Simulation summary

Calculations on Ti₂AgNiAl₂ (P6̄m2) with r2SCAN yield a (ρλ)_c of 4.373 10⁻¹⁶ Ω m².
With B1WC, we obtain for lithium aluminum disulfide (LiAlS₂) (P3̄m1) a calculated bandgap energy of 3.72 eV.
Calculations on ZnTl₂SnSb₄ (I4̄2m) with r²SCAN+SOC yield an average volume per atom of 34.2 Å³/atom.
Calculations on CuSn4 (Ccce) (-1% uniaxial strain along [010]) with HISS (remark: doubtful) yield a strain energy per atom of 0.836 meV atom⁻¹.